rev-vdW-DF2 run on Ta(CH₃OH)N adsorbed on (10-11)-oriented ε-TaN terminated by nitrogen atoms finished: length of the O–H bond in the adsorbed state = 1.00 Å, length of the Ta–N bond in the adsorbed state = 1.90 Å